First-principles data

SrSiO3 in P-1 | HSE06 | calculated least direct gap: 6.47 eV
Nd3Cu3Sb4 in I-43d | HSE06 (remark: 4f levels left out) | calculated least direct gap: 0.56 eV | calculated band gap with spin-orbit coupling: 0.35 eV